First-principles data

DFT (r2SCAN) run on a-In–Ga–Zn–O with cation ratio In:Ga:Zn = 3:2:1, Ga atom (bonded to 4 O; to 5 O without the defect; 2.30 Å from the defect) at an O vacancy (charge +2; the missing O was bonded to 1 In and 2 Ga; nearest metals In at 2.3 Å, Ga at 2.3 Å, Ga at 2.4 Å, In at 2.9 Å and In at 3.4 Å) (remark: not checked against measurements; a learned potential made the glass; includes a lasting rearrangement of the glass; without the cell's charged background, about 0.2 eV higher per unit of positive charge; with the core hole its sign may differ) finished: initial-state Ga 1s binding-energy shift (relative to its element's mean in the defect-free film) = 0.36 eV, initial-state Ga 1s binding-energy shift (relative to the same atom without the defect) = 0.46 eV
DFT (r2SCAN) run on a-In–Ga–Zn–O with cation ratio In:Ga:Zn = 2:3:1, Ga atom (bonded to 4 O; 3.80 Å from the defect) at an O vacancy with one H 3.9 Å away (charge -1; as H on metal; the missing O was bonded to 1 In, 2 Ga and 1 Zn; the metals nearest to the vacant site are Zn at 1.5 Å, Ga at 1.8 Å, Ga at 2.1 Å, Zn at 2.6 Å and In at 3.6 Å) (remark: not checked against measurements; a learned potential made the glass; metals trap two of the electrons, and in HSE06 such forms are almost never as stable as charge +1; without the cell's charged background, about 0.2 eV higher per unit of positive charge; with the core hole its sign may differ) finished: initial-state Ga 1s binding-energy shift (relative to its element's mean in the defect-free film) = 0.32 eV, initial-state Ga 1s binding-energy shift (relative to the same atom without the defect) = 0.24 eV
DFT (r2SCAN) run on amorphous In-Ga-Zn oxide (In:Ga:Zn = 1:4:1), Ga atom (bonded to 4 O; 3.98 Å from the defect) at an O vacancy (charge 0; the missing O was bonded to 2 Ga and 1 Zn; nearest metals Ga at 1.5 Å, Ga at 1.6 Å, Zn at 2.2 Å, Zn at 3.6 Å and Zn at 3.6 Å) (remark: not checked against measurements; a learned potential made the glass; with the core hole its sign may differ) finished: initial-state Ga 1s binding-energy shift (relative to its element's mean in the defect-free film) = -0.08 eV, initial-state Ga 1s binding-energy shift (relative to the same atom without the defect) = 0.20 eV
DFT (r2SCAN) run on a-In–Ga–Zn–O with cation ratio In:Ga:Zn = 1:2:1, Ga atom (bonded to 5 O; 3.64 Å from the defect) at an O vacancy (charge 0; the missing O was bonded to 1 In and 2 Ga; nearest metals Ga at 1.6 Å, In at 1.9 Å, Ga at 2.4 Å, Zn at 2.8 Å and In at 3.6 Å) (remark: not checked against measurements; a learned potential made the glass; with the core hole its sign may differ) finished: initial-state Ga 1s binding-energy shift (relative to its element's mean in the defect-free film) = -0.42 eV, initial-state Ga 1s binding-energy shift (relative to the same atom without the defect) = -0.11 eV
DFT (r2SCAN) run on a-In–Ga–Zn–O with cation ratio In:Ga:Zn = 1:3:2, Ga atom (bonded to 4 O; 3.49 Å from the defect) at an O vacancy holding one H (charge -1; as H on metal; the missing O was bonded to 2 Ga and 1 Zn; nearest metals Ga at 1.5 Å, Ga at 1.7 Å, Zn at 2.3 Å, Ga at 3.2 Å and Ga at 3.3 Å) (remark: not checked against measurements; a learned potential made the glass; metals trap two of the electrons, and in HSE06 such forms are almost never as stable as charge +1; without the cell's charged background, about 0.2 eV higher per unit of positive charge; with the core hole its sign may differ) finished: initial-state Ga 1s binding-energy shift (relative to its element's mean in the defect-free film) = 0.14 eV, initial-state Ga 1s binding-energy shift (relative to the same atom without the defect) = 0.01 eV
DFT (r2SCAN) run on a-Ga-Zn-O (cation ratio Ga:Zn = 5:1), Ga atom (bonded to 4 O; 3.89 Å from the defect) at an O vacancy (charge +2; the missing O was bonded to 2 Ga and 2 Zn; nearest metals Ga at 2.2 Å, Ga at 2.4 Å, Zn at 2.5 Å, Zn at 2.8 Å and Ga at 3.4 Å) (remark: not checked against measurements; a learned potential made the glass; without the cell's charged background, about 0.2 eV higher per unit of positive charge; with the core hole its sign may differ) finished: initial-state Ga 1s binding-energy shift (relative to its element's mean in the defect-free film) = 0.36 eV, initial-state Ga 1s binding-energy shift (relative to the same atom without the defect) = -0.04 eV
DFT (r2SCAN) run on a-In-Ga-O (cation ratio In:Ga = 1:2), Ga atom (bonded to 5 O; 2.64 Å from the defect) at interstitial H (charge +1; as a hydroxyl; nearest metals Ga at 2.5 Å, Ga at 2.6 Å, Ga at 2.8 Å, Ga at 2.9 Å and In at 3.1 Å) (remark: not checked against measurements; a learned potential made the glass; includes a lasting rearrangement of the glass; without the cell's charged background, about 0.2 eV higher per unit of positive charge; with the core hole its sign may differ) finished: initial-state Ga 1s binding-energy shift (relative to its element's mean in the defect-free film) = 0.15 eV, initial-state Ga 1s binding-energy shift (relative to the same atom without the defect) = 0.04 eV
DFT (r2SCAN) run on a-In–Ga–Zn–O with cation ratio In:Ga:Zn = 2:1:3, Ga atom (bonded to 4 O; 2.97 Å from the defect) at an O vacancy (charge +2; the missing O was bonded to 1 Ga and 3 Zn; nearest metals Zn at 2.3 Å, Zn at 2.4 Å, Zn at 2.6 Å, Ga at 3.0 Å and Zn at 3.4 Å) (remark: not checked against measurements; a learned potential made the glass; without the cell's charged background, about 0.2 eV higher per unit of positive charge; with the core hole its sign may differ) finished: initial-state Ga 1s binding-energy shift (relative to its element's mean in the defect-free film) = -0.10 eV, initial-state Ga 1s binding-energy shift (relative to the same atom without the defect) = 0.10 eV
DFT (r2SCAN) run on a-In-Ga-O (cation ratio In:Ga = 2:1), Ga atom (bonded to 5 O; 3.46 Å from the defect) at an O vacancy holding one H (charge -1; as H on metal; the missing O was bonded to 2 In and 2 Ga; nearest metals In at 1.9 Å, Ga at 1.9 Å, Ga at 2.1 Å, In at 2.6 Å and Ga at 3.5 Å) (remark: not checked against measurements; a learned potential made the glass; metals trap two of the electrons, and in HSE06 such forms are almost never as stable as charge +1; without the cell's charged background, about 0.2 eV higher per unit of positive charge; with the core hole its sign may differ) finished: initial-state Ga 1s binding-energy shift (relative to its element's mean in the defect-free film) = -0.16 eV, initial-state Ga 1s binding-energy shift (relative to the same atom without the defect) = -0.08 eV
DFT (r2SCAN) run on amorphous Ga₂O₃ (a-Ga₂O₃), Ga atom (bonded to 5 O; 3.72 Å from the defect) at an O vacancy (charge +2; the missing O was bonded to 2 Ga; nearest metals Ga at 2.5 Å, Ga at 2.9 Å, Ga at 3.2 Å, Ga at 3.4 Å and Ga at 3.6 Å) (remark: not checked against measurements; a learned potential made the glass; includes a lasting rearrangement of the glass; without the cell's charged background, about 0.2 eV higher per unit of positive charge; with the core hole its sign may differ) finished: initial-state Ga 1s binding-energy shift (relative to its element's mean in the defect-free film) = 0.70 eV, initial-state Ga 1s binding-energy shift (relative to the same atom without the defect) = 0.70 eV
DFT (r2SCAN) run on a-Ga-Zn-O (cation ratio Ga:Zn = 1:1), Ga atom (bonded to 6 O; 2.95 Å from the defect) at interstitial H (charge -1; as H on metal; nearest metals Ga at 1.6 Å, Zn at 2.1 Å, Ga at 2.9 Å, Zn at 3.0 Å and Zn at 3.3 Å) (remark: not checked against measurements; a learned potential made the glass; usually not the lowest form at this charge; without the cell's charged background, about 0.2 eV higher per unit of positive charge; with the core hole its sign may differ) finished: initial-state Ga 1s binding-energy shift (relative to its element's mean in the defect-free film) = -0.08 eV, initial-state Ga 1s binding-energy shift (relative to the same atom without the defect) = -0.13 eV
DFT (r2SCAN) run on amorphous In-Ga-Zn oxide (In:Ga:Zn = 2:1:1), Ga atom (bonded to 4 O; 3.77 Å from the defect) at an O vacancy with one H 3.4 Å away (charge -1; as H on metal; the missing O was bonded to 3 In and 1 Zn; the metals nearest to the vacant site are Ga at 1.6 Å, In at 1.7 Å, In at 2.4 Å, Zn at 3.0 Å and In at 3.6 Å) (remark: not checked against measurements; a learned potential made the glass; metals trap two of the electrons, and in HSE06 such forms are almost never as stable as charge +1; without the cell's charged background, about 0.2 eV higher per unit of positive charge; with the core hole its sign may differ) finished: initial-state Ga 1s binding-energy shift (relative to its element's mean in the defect-free film) = -0.33 eV, initial-state Ga 1s binding-energy shift (relative to the same atom without the defect) = 0.02 eV
DFT (r2SCAN) run on a-Ga-Zn-O (cation ratio Ga:Zn = 2:1), Ga atom (bonded to 5 O; 2.59 Å from the defect) at interstitial H (charge -1; as a hydroxyl; nearest metals Ga at 2.4 Å, Ga at 2.6 Å, Ga at 2.9 Å, Zn at 3.0 Å and Ga at 3.1 Å) (remark: not checked against measurements; a learned potential made the glass; metals trap two of the electrons; without the cell's charged background, about 0.2 eV higher per unit of positive charge; with the core hole its sign may differ) finished: initial-state Ga 1s binding-energy shift (relative to its element's mean in the defect-free film) = 0.26 eV, initial-state Ga 1s binding-energy shift (relative to the same atom without the defect) = 0.42 eV
DFT (r2SCAN) run on amorphous In-Ga-Zn oxide (In:Ga:Zn = 1:1:2), Ga atom (bonded to 4 O; 2.32 Å from the defect) at an O vacancy (charge +2; the missing O was bonded to 1 In, 1 Ga and 1 Zn; nearest metals In at 2.2 Å, Ga at 2.3 Å, Zn at 2.4 Å, Zn at 3.2 Å and Zn at 3.3 Å) (remark: not checked against measurements; a learned potential made the glass; without the cell's charged background, about 0.2 eV higher per unit of positive charge; with the core hole its sign may differ) finished: initial-state Ga 1s binding-energy shift (relative to its element's mean in the defect-free film) = 0.42 eV, initial-state Ga 1s binding-energy shift (relative to the same atom without the defect) = 0.60 eV
DFT (r2SCAN) run on a-In–Ga–Zn–O with cation ratio In:Ga:Zn = 1:3:6, Ga atom (bonded to 5 O; 2.37 Å from the defect) at interstitial H (charge +1; as a hydroxyl; nearest metals Ga at 2.4 Å, Ga at 2.5 Å, Zn at 2.6 Å, Zn at 2.7 Å and Ga at 2.9 Å) (remark: not checked against measurements; a learned potential made the glass; without the cell's charged background, about 0.2 eV higher per unit of positive charge; with the core hole its sign may differ) finished: initial-state Ga 1s binding-energy shift (relative to its element's mean in the defect-free film) = 0.40 eV, initial-state Ga 1s binding-energy shift (relative to the same atom without the defect) = 0.48 eV
DFT (r2SCAN) run on a-In-Ga-O (cation ratio In:Ga = 1:5), Ga atom (with a share of the trapped electrons; neighbours O at 1.86, 1.90 and 1.98 Å; nearest metal Ga at 2.48 Å; 3.52 Å from the defect) at interstitial H (charge -1; as a hydroxyl; nearest metals Ga at 2.4 Å, Ga at 2.5 Å, In at 2.6 Å, Ga at 3.0 Å and Ga at 3.1 Å) (remark: not checked against measurements; a learned potential made the glass; metals trap two of the electrons, and in HSE06 such forms are almost never as stable as charge +1; without the cell's charged background, about 0.2 eV higher per unit of positive charge; with the core hole its sign may differ) finished: initial-state Ga 1s binding-energy shift (relative to its element's mean in the defect-free film) = -0.12 eV, initial-state Ga 1s binding-energy shift (relative to the same atom without the defect) = -0.09 eV